Task: estimate the r2SCAN+rVV10 result for a vacancy of Al paired with O in place of N at the 180° domain wall on (11-20) in wurtzite AlN (the armchair inversion boundary, charge -2, defect at (0.333, 0.667, 0) and (0.333, 0.667, -0.5) of the non-polar parent's cell, one defect per 107 Å² of wall).
Answer: shortest bond of O (at its best place at the wall) 1.81 Å, Bader charge of O (at its best place at the wall) -1.76 e, shortest bond of O (in its preferred domain) 1.82 Å and Bader charge of O (in its preferred domain) -1.76 e